DFT results

Ni₄Pt₄Cu₅ (I4/m, no. 87) | r2SCAN | abs(m_spin) on Ni (SOC): 0.87 μ_B | abs(m_spin) on Pt (SOC): 0.18 μ_B | total spin moment (SOC included): 3.94 μB per formula unit
Sr2NH (Fd-3m) | r2SCAN | Bader volume averaged over Sr sites: 20.1 Å³ | Bader volume averaged over N sites: 21.7 Å³ | Bader volume averaged over H sites: 16.8 Å³
Rb₃Tl₃GeO₈ (R-3m, no. 166) | r2SCAN | ab-plane effective electron mass: 0.29 mₑ | m_e* along c: 0.46 mₑ
Na₅Ti₂Si₂O₉(PO₄) (P-1, no. 2) | HSE06 | calculated VBM–CBM gap: 4.39 eV
Mg2PtAg (P4/mmm) | r2SCAN (remark: elastically unstable) | volumetric mass density: 8.70 g/cm3
C₇H₆HgI₂N₂ (P2₁/c, no. 14) | HSE06 | calculated VBM–CBM gap: 3.18 eV
Ba₃GdRu₂O₉ (P6₃/mmc, no. 194) | r2SCAN | logarithmic volume derivative of the magnetic moment: 0.10 | incompressibility K: 126 GPa
MnFe₂Ru (F-43m, no. 216) | r2SCAN | orbital-resolved DOS at E_F for Mn 3d (eV⁻¹ per Mn atom): 0.53 | orbital-resolved DOS at E_F for Fe 3d (eV⁻¹ per Fe atom): 0.59 | orbital-resolved DOS at E_F for Ru 4d (eV⁻¹ per Ru atom): 0.62
YCdCr2O8 (I-4m2) | HSE06 | calculated VBM–CBM gap: 1.47 eV
BaMnF₅ (C2/c, no. 15) | HSE06 | calculated smallest direct gap: 4.50 eV
UAuSb₂ (P4/nmm, no. 129) | r2SCAN | DOS at E_F with SOC: 0.50 per eV per atom
La3Ir2Ga4 (C2/m) | r2SCAN | real dielectric function ε_1(633 nm): -4.6 | imaginary relative permittivity (2nk) at 633 nm: 14
Ba₂Pd₆BiSb (C2/m, no. 12) | r2SCAN+rVV10 | orbital-resolved DOS at E_F for Ba 5d (eV⁻¹ per Ba atom): 0.27 | orbital-resolved DOS at E_F for Pd 4d (eV⁻¹ per Pd atom): 0.30 | orbital-resolved DOS at E_F for Bi 6s (eV⁻¹ per Bi atom): 0.045 | orbital-resolved DOS at E_F for Bi 6p (eV⁻¹ per Bi atom): 0.60 | orbital-resolved DOS at E_F for Sb 5s (eV⁻¹ per Sb atom): 0.038 | orbital-resolved DOS at E_F for Sb 5p (eV⁻¹ per Sb atom): 0.55
Sc₃Pd₁₂Cu (P4/mmm, no. 123) | r2SCAN | wavelength at the reflectance minimum: 740 nm | reflectivity at the dip: 45 %
TlCuScBr6 (C2) | r2SCAN+rVV10 | conduction-band effective mass: 12.00 mₑ
Sr3Pd7Al2 (R-3m) | r2SCAN | orbital-resolved DOS at E_F for Sr 4d (eV⁻¹ per Sr atom): 0.31 | orbital-resolved DOS at E_F for Pd 4d (eV⁻¹ per Pd atom): 0.17 | orbital-resolved DOS at E_F for Al 3p (eV⁻¹ per Al atom): 0.49
VPd₅Zn (P4/mmm, no. 123) | r2SCAN | mean V spin magnetic moment including the spin polarization it induces: 1.25 μ_B
Y₄Zn₂InAl (R-3m, no. 166) | r2SCAN | electric field gradient (EFG) V_zz at zinc nuclei: 0.02 ×10²¹ V/m² | electric field gradient (EFG) V_zz at indium nuclei: 0.47 ×10²¹ V/m² | electric field gradient asymmetry η at the indium nucleus: 0.00 | absolute value of eQV_zz/h at the indium nucleus: 8.83 MHz | highest zero-field quadrupole resonance frequency of the In nuclei: 1.47 MHz | electric field gradient (EFG) V_zz at aluminum nuclei: -0.04 ×10²¹ V/m²
LaNbGe (P4/nmm, no. 129) | r2SCAN | logarithmic volume derivative of the magnetic moment: 1.04 | incompressibility K: 71.6 GPa
SmMn(SeO₃)₂Cl (P-1, no. 2) | r2SCAN+U | elastic tensor component C45: 5.1 GPa | elastic tensor component C46: 2.5 GPa | elastic tensor component C56: -1.5 GPa
NaCuMgF₆ (P312, no. 149) | HSE06 | calculated VBM–CBM gap: 4.27 eV
CuZn(SO4)2 (C2/m) | r2SCAN | hole effective mass along b: 1.7 mₑ | hole band mass in a direction inclined at 23° to [001]: 2.9 mₑ | m*_h (16° off [101]): 4.4 mₑ
TmCuB₅O₁₀ (Ibam, no. 72) | HSE06 (remark: 4f moments left out) | magnitude of the largest Cu magnetic moment within atomic spheres: 0.78 μ_B
La8CuGe5 (I-4) | r2SCAN | nearest-neighbour La–Cu distance: 3.04 Å | nearest-neighbour La–Ge distance: 3.05 Å
V3FeAs4 (Pm) | r2SCAN | ΔH_f: -0.48 eV atom⁻¹
Y2PtAg (Pmc21) | r2SCAN | perceptual lightness L*: 75 | redness (a*): 4 | CIELAB b*: 6 | C*_ab: 7
La₂Pd₆Ge (R-3m, no. 166) | r2SCAN | per-atom electron population of the occupied La(5d) states: 2.0 | occupied La 5d band centre relative to E_F: -3.14 eV | per-atom electron population of the occupied La(4f) states: 0.2 | occupied La 4f band centre relative to E_F: -2.74 eV | per-atom electron population of the occupied Pd(4d) states: 9.3 | occupied Pd 4d band centre relative to E_F: -3.31 eV
Rb₂Mg₃O₄ (C2/c, no. 15) | HSE06 | calculated VBM–CBM gap: 4.60 eV
Pb₂NiNpO₈ (Cmmm, no. 65) | r2SCAN+U shifted to the HSE06 gap | refractive index along the a axis at 589 nm: 2.37 | refractive index along the b axis at 589 nm: 2.29 | refractive index along the c axis at 589 nm: 2.52
C₂H₅N₃O₄S₂ (P2₁2₁2₁, no. 19) | r2SCAN+rVV10 | nearest-neighbour H–O distance: 1.01 Å | nearest-neighbour H–N distance: 1.02 Å | nearest-neighbour C–H distance: 1.08 Å | nearest-neighbour C–N distance: 1.29 Å | nearest-neighbour O–S distance: 1.45 Å | nearest-neighbour C–S distance: 1.73 Å
Mg₅Pt₄Cu (P4/mmm, no. 123) | r2SCAN | (ρλ)_max (worst transport axis): 14.4 ×10⁻¹⁶ Ω m²
C₁₄H₁₅AlBCl₄NO₂ (P-1, no. 2) | r2SCAN+rVV10 | average partial charge on chlorine by Bader partitioning: -0.83 e